First-principles data

Crystal  Functional  Remark  Decadic logarithm of the forward rate coefficient in s⁻¹ at 200 °C  Decadic logarithm of the forward rate coefficient in s⁻¹ at 300 °C  Decadic logarithm of the forward rate coefficient in s⁻¹ at 400 °C  Base-10 logarithm of the per-site reverse rate constant in s⁻¹ at 300 °C and unit coverages
bond scission of adsorbed NH$_2$ that gives NH* and H* on ruthenium (10$\bar{1}$1)  harmonic transition-state theory on r2SCAN+rVV10//rev-vdW-DF2  the same calculation in rev-vdW-DF2 missed its lab check on barriers  7.3  8.3  9.1  0.6